DFT results

r²SCAN gives the (001) surface of Co2Pt3 in I4/mmm an E_vac − EF of 5.2 eV.

r²SCAN predicts that the (100) surface of WRuP in Pnma has an E_vac − EF of 4.8 eV.

r2SCAN+rVV10 predicts that a BBe2Sr(001) slab in #65 has an E_vac − EF of 2.9 eV.

r²SCAN gives a BGaNi3(310) slab in #221 (non-spin-polarized) an E_vac − EF of 4.9 eV.

r2SCAN+rVV10 gives a niobium(IV) oxide(011) slab in #14 an E_vac − EF of 3.7 eV.

r2SCAN+rVV10 predicts that an IPo5Te4(001) slab in #12 has an E_vac − EF of 5.3 eV.

r2SCAN+rVV10 gives the (111) surface of Pt3Zn2Ga in Pmmm an E_vac − EF of 4.9 eV.

r²SCAN gives a B2C2Y(011) slab in #55 an E_vac − EF of 3.5 eV.

r²SCAN predicts that an AlGeTc(110) slab in #107 has an E_vac − EF of 4.2 eV.

r2SCAN+rVV10 gives an AlHf3S6(001) slab in #141 an E_vac − EF of 4.2 eV.

r²SCAN predicts that the (010) surface of Ni3Ge in Pmmn (no spin) has an E_vac − EF of 5.0 eV.

r²SCAN predicts that a GaPt(11-20) slab in #194 has an E_vac − EF of 4.6 eV.